{"compound": "unsupported (001) nanosheet comprising 2 cationic layers of m-ZrO2 (P21/c)", "system": "with 2 H2O taken up on each face per 27 Å² cell", "method": "r2SCAN on r2SCAN+rVV10 geometries", "remark": "not checked against measurements", "energy relative to the bulk monoclinic (P21/c) phase and free H2O at 0 K [meV per cation]": -78.0}
{"compound": "unsupported (100) nanosheet comprising 6 cationic layers of m-HfO2 (P21/c)", "system": "with 4 H2O taken up on each face per 27 Å² cell", "method": "PBEsol on r2SCAN+rVV10 geometries", "remark": "not checked against measurements", "energy relative to the bulk monoclinic (P21/c) phase and free H2O at 0 K [meV per cation]": -286.6}
{"compound": "unsupported (-111) nanosheet comprising 5 cationic layers of m-Hf0.5Zr0.5O2 (P21/c)", "system": "Hf and Zr in alternate planes, with 2 H2O taken up on each face per 44 Å² cell", "method": "one-shot HSE06 on r2SCAN+rVV10 orbitals and geometries", "remark": "not checked against measurements", "energy relative to the bulk monoclinic (P21/c) phase and free H2O at 0 K [meV per cation]": 60.8}